{"formula": "InGaZnO4 in the amorphous phase", "case": "In atom (bonded to 6 O; 2.50 Å from the defect) at an O vacancy holding two H (charge +2; as one H on metal and a hydroxyl; the missing O was bonded to 2 Ga and 1 Zn; nearest metals Ga at 2.0 Å, Zn at 2.1 Å, Ga at 2.5 Å, Ga at 3.1 Å and In at 3.4 Å)", "xc": "LAK on r2SCAN geometries", "remark": "such values missed their lab check, which had only other elements; a learned potential made the glass", "quadrupole coupling C_Q of ¹¹⁵In [MHz]": 123}